Calculated properties

Compound	Case	Functional	Remark	Result
unsupported 8-cation-layer (101) slab cleaved from ferroelectric o-ZrO2 (Pca21)	polar axis c, with 1 × (F⁻ added on the positive face and O replaced by F on the negative face) per 37 Å² cell	r2SCAN on r2SCAN+rVV10 geometries	not checked against measurements; the bare film is only metastable	E(modified film + released H2O) − E(bare film + consumed HF), per pair of charges added to the faces -4.209 eV
unsupported 6-cation-layer (001) slab cleaved from ferroelectric o-Hf0.5Zr0.5O2 (Pca21)	polar axis c, Hf and Zr in alternate planes, with 1 H2O taken up on each face and 1 × (H⁺ taken off on the positive face and H⁺ added on the negative face) per 26 Å² cell	LDA on r2SCAN+rVV10 geometries	not checked against measurements; rough, as the bare film leaves this phase	H2O adsorption energy per cell relative to the bare film (negative = favorable) -3.622 eV
unsupported (112) nanosheet comprising 8 cationic layers of t-HfO2 (P42/nmc)	indexed on a 3.6 × 3.6 × 5.2 Å cell, with 3 H2O taken up on each face per 36 Å² cell	r2SCAN on r2SCAN+rVV10 geometries	the same calculation in r2SCAN+rVV10 missed its lab check; the bare film is only metastable; it may have no barrier to the lower form; only metastable	ΔE_ads per H2O vs. the bare slab (exothermic if negative) -1.567 eV